First-principles data

- NbS₂Br₂ (P1̄): r²SCAN+rVV10 electron effective mass for density of states calculations 2.95 m_e, smallest principal value of the conduction-band effective mass tensor 0.71 m_e, heaviest principal electron mass 14.29 m_e, vertical energy gap from the conduction band edge to the next band up 0.63 eV, hole density-of-states effective mass 5.02 m_e, hole effective mass in the lightest direction 1.34 m_e